- gas-phase oxidative-addition pathway from Ni(PF3)3 + HCl to NiHCl(PF3)3: ωB97X-D3(BJ) Hirshfeld partial charge on the Ni atom of the first reactant -0.19 e, length of the reacting Cl–H bond in the second reactant 1.28 Å, MBO of the reacting Cl–H bond in reactant 2 0.99, Hirshfeld atomic charge q(Cl) in the second reactant -0.13 e